DFT results

At the r²SCAN level, HfZr2Pd in P4/mmm shows a single-crystal elastic constant C11 of 199 GPa, a single-crystal elastic constant C12 of 69.7 GPa, a single-crystal elastic constant C13 of 108 GPa, a single-crystal elastic constant C33 of 133 GPa, a single-crystal elastic constant C44 of 72.0 GPa and a single-crystal elastic constant C66 of 45.0 GPa.

At the r2SCAN+U shifted to the HSE06 gap level, orthorhombic Cs1 O6 U1 W1 in #74 shows a calculated E$_{onset}$ − E$_g$ of 1.59 eV, a direct optical absorption onset E$_{onset}$ at 10 μm⁻¹ of 4.26 eV, a direct optical absorption coefficient α at λ = 589 nm of 0.00 per μm and a limiting efficiency of a 0.5-micrometre-thick solar cell based on the direct absorption spectrum of 0.3 %.

According to r²SCAN, Fe2Pt3Zn in P4/mmm has a site-resolved magnetic moment (Fe) of 3.33 Bohr magnetons.

According to r²SCAN, orthorhombic Ba3 In2 Sn9 in #71 has a mean Bader atomic volume of barium of 29.7 Å3, a mean Bader atomic volume of indium of 28.0 Å3 and a mean Bader atomic volume of tin of 33.5 Å3.

At the r2SCAN+rVV10 shifted to the HSE06 gap level, rhombohedral Ce1 Fr1 S2 in #166 shows an index of refraction at 589 nm for light polarized perpendicular to the c-axis of 2.12 and a refractive index at 589 nm for light polarized along c of 2.05.

At the r²SCAN level, orthorhombic La3 N1 Pd1 in #62 shows a single-crystal elastic constant C44 of 14.9 GPa, a single-crystal elastic constant C55 of 22.9 GPa and a single-crystal elastic constant C66 of 22.0 GPa.

At the r²SCAN level, tetragonal BaNi$_2$As$_2$ in #139 shows an imaginary dielectric function ε$_2$ (interband only) at 0.5 eV of 42, an imaginary dielectric function ε$_2$ (interband only) at 0.75 eV of 22, an imaginary dielectric function ε$_2$ (interband only) at 1 eV of 12, an imaginary dielectric function ε$_2$ (interband only) at 1.25 eV of 8.0, an imaginary dielectric function ε$_2$ (interband only) at 1.5 eV of 8.4 and an imaginary dielectric function ε$_2$ (interband only) at 2 eV of 8.4.

According to r2SCAN+rVV10, hexagonal Gd1 H2 I4 U1 in #187 has a net magnetization of 0.38 μ_B/atom.